First-principles data

PET-MAD-S 1.6 (machine-learned potential) predicts that hexagonal BaSrO2 (No. 187) (uniaxial [11-20] strain of +2%, laterally clamped) has an E_strained − E_unstrained of 2.762 meV atom⁻¹ and a uniaxial normal stress (compression negative) of 2.356 GPa.